Calculated properties

Q: What does PET-MAD-S 1.6 (machine-learned potential) give for rhombohedral ordered AlP$_{0.75}$Sb$_{0.25}$ [R3m, no. 160] (uniaxial strain ε = -1.2% along [0001])?
A: The mean lattice thermal conductivity at 300 K is 30.17 W/(m K), the lattice thermal conductivity across the c axis at 300 K is 39.94 W/(m K) and the mean lattice thermal conductivity at 300 K with a single isotope of each element is 30.39 W/(m K).

Task: estimate the PBEsol result for orthorhombic MgCdHgS$_{3}$ [Imm2, no. 44].
Answer: volume 24 Å³/atom

Q: What does PBEsol give for tetragonal KPt$_{2}$As$_{2}$ [I4/mmm, no. 139] (constrained to the KCo$_{2}$As$_{2}$ lattice)?
A: The theoretical band gap is 0.0 eV.

Task: estimate the mTASK result for rhombohedral Ag$_{3}$SbTe$_{3}$ [R3c, no. 161].
Answer: mean electron mass 0.37 m_e